Computed values

Crystal & Space group & Theory & Shear modulus [GPa] & Young's modulus [GPa] \\
\hline
Pd$_3$B$_2$ & R$\bar{3}$c & r²SCAN & 62 & 167 \\
ZrTe$_2$ & R$\bar{3}$m & r²SCAN+D4 & 11 & 29 \\
MgRhIn & Fdd2 & r²SCAN & 43 & 114 \\
CaRuSi$_3$ & I4mm & r²SCAN & 27.7 & 76.8 \\
RhAsSe & P2$_1$3 & r²SCAN+rVV10 & 94 & 234 \\
Ni$_3$Be$_2$Si$_2$ & R3m & r²SCAN & 99 & 251 \\
half-Heusler HfIrSb & F$\bar{4}$3m & r²SCAN+rVV10 & 80 & 208 \\
Hf$_6$CCl$_{12}$ & R$\bar{3}$ & r²SCAN & 22 & 53 \\